DFT results

According to DFT-r2SCAN, a (010)-oriented surface of Ca4GeSi in Pmc21, orthorhombic has a DFT-r2SCAN NH2 adsorption energy of -1.08 eV.
According to DFT-r2SCAN, the (10-11) surface of Mo3Se4 in R-3 has a DFT-r2SCAN NH2 adsorption energy of 0.21 eV.